Li₂TiS₃ (lithium titanium sulfide) in C2/m | HSE06 | theoretical least direct gap 1.77 eV | theoretical band gap with spin-orbit coupling 1.61 eV
SrHgBr₄ (strontium mercury bromide) in I4₁/a | HSE06 | theoretical least direct gap 3.33 eV | theoretical band gap with spin-orbit coupling 3.17 eV | theoretical least direct gap with spin-orbit coupling 3.17 eV
Na₂PbHfTe₄ (sodium lead hafnium telluride) in P2/m | HSE06 | theoretical least direct gap 0.89 eV | theoretical band gap with spin-orbit coupling 0.61 eV | theoretical least direct gap with spin-orbit coupling 0.75 eV
BiSe2 in C2/m | HSE06 | theoretical least direct gap 1.08 eV | theoretical band gap with spin-orbit coupling 0.45 eV | theoretical least direct gap with spin-orbit coupling 0.45 eV
Rb₃Tl₃ZnF₈ (rubidium thallium zinc fluoride) in R3̄m | r2SCAN | theoretical least direct gap 4.06 eV | theoretical band gap with spin-orbit coupling 3.87 eV
SrEu(OH)₂I₂ in Cm | r2SCAN | theoretical least direct gap 0.94 eV | theoretical band gap with spin-orbit coupling 0.63 eV
KBaInF₆ (potassium barium indium fluoride) in P3̄1c | HSE06 | theoretical least direct gap 7.49 eV | theoretical band gap with spin-orbit coupling 7.49 eV
VO₂F in Pbcm | HSE06 | theoretical least direct gap 4.39 eV | theoretical band gap with spin-orbit coupling 4.38 eV
Ag₃Sc₃ZrTe₈ (silver scandium zirconium telluride) in R3̄m | HSE06 | theoretical least direct gap 0.91 eV | theoretical band gap with spin-orbit coupling 0.31 eV | theoretical least direct gap with spin-orbit coupling 0.59 eV
BiInO3 in C2/c | HSE06 | theoretical least direct gap 4.22 eV | theoretical band gap with spin-orbit coupling 3.95 eV | theoretical least direct gap with spin-orbit coupling 3.98 eV
NaSrAs in P-62m | GW (G0W0 from r2SCAN) | theoretical least direct gap 2.00 eV | quasiparticle weight at valence top 0.76 | quasiparticle weight at conduction bottom 0.78 | theoretical band gap with spin-orbit coupling 1.97 eV | theoretical least direct gap with spin-orbit coupling 1.97 eV
FrRb₄F₅ (francium rubidium fluoride) in C2/m | HSE06 | theoretical least direct gap 7.28 eV | theoretical band gap with spin-orbit coupling 6.94 eV | theoretical least direct gap with spin-orbit coupling 7.09 eV
Na₂CdPt₂O₆ (sodium cadmium platinum oxide) in C2/m | HSE06 | theoretical least direct gap 3.40 eV | theoretical band gap with spin-orbit coupling 3.15 eV | theoretical least direct gap with spin-orbit coupling 3.38 eV
Ga(NO₂)(NO₃)₄ in I4̄ | HSE06 | theoretical least direct gap 3.86 eV | theoretical band gap with spin-orbit coupling 3.81 eV
C₁₀H₁₆O₄S₂ in P1̄ | r2SCAN+rVV10 | theoretical least direct gap 3.83 eV
Rb₃PbNp₂O₉ (rubidium lead neptunium oxide) in P3̄m1 | HSE06 | theoretical least direct gap 1.13 eV